At the MEAM (force field) level, Al3Fe (space group Pm-3m, no. 221) (-3.6% biaxial strain in the (110) plane, other dimensions held) shows a strain energy per atom of 29.29 meV per atom and an average in-plane stress (σ_xx + σ_yy)/2 (tensile > 0) of -9.758 GPa. At the GGA-PBE level, Sr2HfTiO6 (space group Fm-3m) (+1.6% biaxial strain in the (001) plane) shows an average in-plane stress (σ_xx + σ_yy)/2 (tensile > 0) of 5.289 GPa. According to GGA-PBEsol, HfZr3Se8 (space group I-42m) has a density ρ of 6.424 g/cm³, an average nearest-neighbor distance of 2.634 Å, a unit-cell edge length a of 6.492 Å, a lattice parameter c of 13.30 Å and an average distance from the Se site to its 2 nearest neighbors of 2.667 Å. At the GGA-PBEsol level, MnFe3 (space group R-3m, no. 166) (-1% biaxial strain in the (11-20) plane) shows an atomic volume of 10.7 Å^3/atom.